PBE gives trigonal GaAl5N6 in P31m (-1% (11-20) biaxial strain) a lowest optical phonon at the zone centre (negative if imaginary) of 202.0 cm⁻¹, a mean electronic relative permittivity of 4.706 and a long-wavelength refractive index (mean over directions) of 2.169.

PET-MAD-S 1.6 (machine-learned potential) predicts that trigonal ordered Cs0.5Li1.5O in P-3m1 has a lowest optical phonon at the zone centre (negative if imaginary) of -28.83 cm⁻¹.

SevenNet-l3i5 (machine-learned potential) predicts that tetragonal CsO2 in I4/mmm (-1% (001) biaxial strain) has a lowest optical phonon at the zone centre (negative if imaginary) of 105.9 cm⁻¹.

PET-OMat-S (machine-learned potential) gives ZrTi3Si4 in Pm a lowest optical phonon at the zone centre (negative if imaginary) of 158.7 cm⁻¹.

MACE-MPA-0 (machine-learned potential) predicts that tetragonal CuNb2MoCo8 in P-4m2 has a lowest optical phonon at the zone centre (negative if imaginary) of 65.03 cm⁻¹.

r2SCAN gives a two-dimensional (2D) nanosheet of MoSe2 (ε_biax = -2% in plane) a lowest optical phonon at the zone centre (negative if imaginary) of 169.8 cm⁻¹.

MACE-MPA-0 (machine-learned potential) predicts that TiTa2NbCo8 in R3m has a lowest optical phonon at the zone centre (negative if imaginary) of 71.99 cm⁻¹.

PET-OMat-S (machine-learned potential) predicts that orthorhombic LuHfNbAl in Pmm2 has a lowest optical phonon at the zone centre (negative if imaginary) of 60.21 cm⁻¹.